According to r2SCAN meta-GGA, BaCoGe2Rh in I-4m2 has a formation energy from the elements of -0.5 eV per atom.
According to r2SCAN meta-GGA, CrZn5 in P-62m has a formation energy from the elements of 0.0 eV per atom.
At the r2SCAN meta-GGA level, Be2O15Rb2Si6 in Cmc2_1 shows a formation energy from the elements of -2.9 eV per atom.
At the r2SCAN meta-GGA level, Pd6In2As in P-62m shows a formation energy from the elements of -0.5 eV per atom.
At the r2SCAN meta-GGA level, FeLaSi2 in P2_1/m shows a formation energy from the elements of -0.6 eV per atom.
According to r2SCAN+rVV10, Cs2RbInAs2 in Ibam has a formation energy from the elements of -0.6 eV per atom.
At the r2SCAN meta-GGA level, CeP2Pd2 in I4/mmm shows a formation energy from the elements of -1.1 eV per atom.
At the r2SCAN meta-GGA level, Y2TiNi4Ge3 in P-4m2 shows a formation energy from the elements of -0.7 eV per atom.
At the r2SCAN meta-GGA level, FNa2O2Rh in P-3m1 shows a formation energy from the elements of -1.9 eV per atom.
At the r2SCAN+rVV10 level, MnNpTe4Tl2 in P2/m shows a formation energy from the elements of -0.7 eV per atom.
According to r2SCAN meta-GGA, Na6(PO4)2·H2O in C2/c has a formation energy from the elements of -2.2 eV per atom.
At the r2SCAN meta-GGA level, FrLuO2 in P63/mmc shows a formation energy from the elements of -2.7 eV per atom.
According to r2SCAN meta-GGA, AuY3Zn2 in P4/mmm has a formation energy from the elements of -0.6 eV per atom.
At the r2SCAN+rVV10 level, (NH4)2Zn2P6O18·8H2O in P-1 shows a formation energy from the elements of -1.5 eV per atom.
At the r2SCAN+rVV10 level, ErRb2S4Sm in P2/m shows a formation energy from the elements of -2.2 eV per atom.
At the r2SCAN meta-GGA level, GeLi2S4Zn in Pna2_1 shows a formation energy from the elements of -1.0 eV per atom.
At the r2SCAN meta-GGA level, lithium pyroarsenate in P-1 shows a formation energy from the elements of -1.9 eV per atom.
At the r2SCAN+U+rVV10 level, K2NaVBr6 in Fm-3m shows a formation energy from the elements of -1.5 eV per atom.
At the r2SCAN meta-GGA level, Na2SiH6 in Fm-3m shows a formation energy from the elements of -0.1 eV per atom.
According to r2SCAN meta-GGA, Ca3Co8P8Y in P4/mmm has a formation energy from the elements of -0.9 eV per atom.
According to r2SCAN+rVV10, HSe2Te in C2/m has a formation energy from the elements of 0.0 eV per atom.
At the r2SCAN meta-GGA level, Rh2IrAl in I4/mmm shows a formation energy from the elements of -0.5 eV per atom.
According to r2SCAN meta-GGA, Cu14IrNi in Amm2 has a formation energy from the elements of 0.0 eV per atom.
At the r2SCAN+rVV10 level, Bi2Cl7Tl in P-1 shows a formation energy from the elements of -1.2 eV per atom.
According to r2SCAN+rVV10, C3H5N5O6 in P-1 has a formation energy from the elements of -0.2 eV per atom.
According to r2SCAN meta-GGA, Al5Ni4Y2 in Fmmm has a formation energy from the elements of -0.6 eV per atom.
According to r2SCAN meta-GGA, HfSiV in I4/mmm has a formation energy from the elements of -0.8 eV per atom.
At the r2SCAN meta-GGA level, Ca2Ir4MnP3 in P-4m2 shows a formation energy from the elements of -0.9 eV per atom.
At the r2SCAN+rVV10 level, As2CsInK2 in Ibam shows a formation energy from the elements of -0.6 eV per atom.
At the r2SCAN meta-GGA level, Ca3Cu11 in Immm shows a formation energy from the elements of -0.1 eV per atom.
According to r2SCAN meta-GGA, Y5RhAu2 in Pbam has a formation energy from the elements of -0.7 eV per atom.
According to r2SCAN meta-GGA, Fe2HfSb in P6_3/mmc has a formation energy from the elements of -0.1 eV per atom.